DFT results

Task: estimate the DFT (PBE) result for ordered Zr0.5Ti0.5TaIr2Si2 (Pm) (-1% biaxial strain parallel to (001)).
Answer: longest Ti bond length in the first coordination shell 2.997 Å and lattice strain perpendicular to the (001) planes 0.796 %

Q: What does DFT (PBE) give for Ti3NiSi4 (Pm) (-0.75% uniaxial strain parallel to [001])?
A: The longest Ti bond length in the first coordination shell is 3.338 Å and the mean transverse normal strain is 0.272 %.

Q: What does r²SCAN+D3(BJ) give for TiBr4 (C2/c) (+1.2% biaxial strain parallel to (001))?
A: The longest Ti bond length in the first coordination shell is 2.732 Å and the lattice strain perpendicular to the (001) planes is -0.397 %.

Q: What does DFT (PBEsol) give for ordered Zr0.5Ti0.5Cu (Cm) (-0.5% uniaxial strain parallel to [001])?
A: The longest Ti bond length in the first coordination shell is 3.191 Å and the mean transverse normal strain is 0.240 %.

Q: What does DFT (PBEsol) give for ordered Ba0.5Sr0.5TiO3 (Cm) (-1% uniaxial strain parallel to [010])?
A: The longest Ti bond length in the first coordination shell is 2.135 Å and the mean transverse normal strain is 0.389 %.

Q: What does DFT (PBE) give for brookite (TiO2) (-3% biaxial strain parallel to (001))?
A: The longest Ti bond length in the first coordination shell is 2.091 Å and the lattice strain perpendicular to the (001) planes is 3.035 %.

Task: estimate the DFT (PBE) result for ordered Ba0.5Sr0.5Hf0.5Ti0.5O3 (Pmmm) (-1.5% uniaxial strain parallel to [001]).
Answer: longest Ti bond length in the first coordination shell 2.061 Å and mean transverse normal strain 0.378 %

Task: estimate the DFT (PBEsol) result for TiTaAl6 (Cmmm) (-3% biaxial strain parallel to (001)).
Answer: longest Ti bond length in the first coordination shell 2.801 Å and lattice strain perpendicular to the (001) planes 0.826 %

Q: What does DFT (PBE) give for orthorhombic Ti3Sn?
A: The longest Ti bond length in the first coordination shell is 3.056 Å.

Task: estimate the DFT (PBEsol) result for ZrTi3Si4 (Pmmm).
Answer: longest Ti bond length in the first coordination shell 2.914 Å

Task: estimate the PBE+D3(BJ) result for TiMoS4 (P2/m) (+1% biaxial strain in the (001) plane).
Answer: longest Ti bond length in the first coordination shell 2.414 Å and lattice strain perpendicular to the (001) planes -0.436 %

Task: estimate the DFT (PBEsol) result for Hf3TiO8 (Immm) (+0.75% biaxial strain in the (001) plane).
Answer: longest Ti bond length in the first coordination shell 2.031 Å and lattice strain perpendicular to the (001) planes -0.262 %

Q: What does DFT (PBE) give for TiSiO4 (C2) (+1% biaxial strain in the (001) plane)?
A: The longest Ti bond length in the first coordination shell is 1.821 Å and the lattice strain perpendicular to the (001) planes is -1.053 %.

Task: estimate the DFT (PBEsol) result for Pb2TiSnO6 (Pmm2) (+0.75% biaxial strain parallel to (001)).
Answer: longest Ti bond length in the first coordination shell 2.038 Å and lattice strain perpendicular to the (001) planes -0.871 %

Task: estimate the DFT (r2SCAN) result for TiTaC2 (P2/m) (+1.5% uniaxial strain along [001]).
Answer: longest Ti bond length in the first coordination shell 2.231 Å and mean transverse normal strain -0.319 %

Q: What does DFT (r2SCAN) give for TiTaNbN3 (Imm2) (-0.5% uniaxial strain parallel to [010])?
A: The longest Ti bond length in the first coordination shell is 2.173 Å and the mean transverse normal strain is 0.115 %.

Q: What does DFT-LDA give for C54-TiSi2 (+1% biaxial strain parallel to (001))?
A: The longest Ti bond length in the first coordination shell is 2.755 Å and the lattice strain perpendicular to the (001) planes is -0.325 %.

Task: estimate the DFT (r2SCAN) result for La2Ti2O7 (Cmc21) (+2% biaxial strain in the (001) plane).
Answer: longest Ti bond length in the first coordination shell 2.184 Å

Q: What does DFT (PBEsol) give for ordered Hf0.5Ti0.5Si (Pmc21) (-3% uniaxial strain parallel to [010])?
A: The longest Ti bond length in the first coordination shell is 2.771 Å and the mean transverse normal strain is 0.774 %.

Q: What does DFT (PBE) give for ZrTi2N3 (Immm) (-1% uniaxial strain parallel to [010])?
A: The longest Ti bond length in the first coordination shell is 2.218 Å and the mean transverse normal strain is 0.222 %.

Task: estimate the DFT (PBEsol) result for Ti2TaNb2N5 (C2/m) (+1% biaxial strain parallel to (010)).
Answer: longest Ti bond length in the first coordination shell 2.180 Å and lattice strain perpendicular to the (010) planes -0.714 %

Q: What does DFT-LDA give for TiIr3O8 (P2/m) (+2% uniaxial strain parallel to [001])?
A: The longest Ti bond length in the first coordination shell is 1.971 Å and the mean transverse normal strain is -0.893 %.

Task: estimate the DFT (PBE) result for Y2HfTiO7 (Cm) (-1% biaxial strain parallel to (010)).
Answer: longest Ti bond length in the first coordination shell 1.925 Å and lattice strain perpendicular to the (010) planes 1.342 %

Q: What does DFT (PBE) give for Ba2SrTi3O9 (Cmmm) (-1.5% uniaxial strain parallel to [001])?
A: The longest Ti bond length in the first coordination shell is 2.027 Å and the mean transverse normal strain is 0.399 %.

Task: estimate the DFT (PBE) result for TiGeO4 (Cmmm).
Answer: longest Ti bond length in the first coordination shell 2.014 Å

Task: estimate the DFT (PBE) result for HfNbTi2Si4 (Pmm2) (at a pressure of 6 GPa).
Answer: longest Ti bond length in the first coordination shell 2.925 Å and relative change in volume ΔV/V_0 -4.264 %

Q: What does PBE+D3(BJ) give for TiReS2Se2 (Pm) (+2% biaxial strain parallel to (001))?
A: The longest Ti bond length in the first coordination shell is 2.562 Å and the lattice strain perpendicular to the (001) planes is -1.492 %.

Q: What does DFT (r2SCAN) give for TiWO5 (Pmm2) (-1.6% uniaxial strain along [010])?
A: The longest Ti bond length in the first coordination shell is 1.791 Å and the mean transverse normal strain is 0.397 %.

Task: estimate the DFT (PBE) result for Ti2PtPdSi4 (Pm) (-1.2% biaxial strain parallel to (100)).
Answer: longest Ti bond length in the first coordination shell 3.042 Å and lattice strain perpendicular to the (100) planes 2.043 %

Q: What does DFT (PBEsol) give for ordered Hf0.5Ti0.5Ge (Amm2) (+3% biaxial strain parallel to (001))?
A: The longest Ti bond length in the first coordination shell is 3.012 Å and the lattice strain perpendicular to the (001) planes is -4.076 %.

Q: What does DFT (PBE) give for SrTiO3 (Imma) (-1.6% biaxial strain parallel to (001))?
A: The longest Ti bond length in the first coordination shell is 1.971 Å and the lattice strain perpendicular to the (001) planes is 1.023 %.

Task: estimate the DFT (r2SCAN) result for TiNbMo4 (P2/m) (at 3 GPa).
Answer: longest Ti bond length in the first coordination shell 3.136 Å and relative change in volume ΔV/V_0 -1.296 %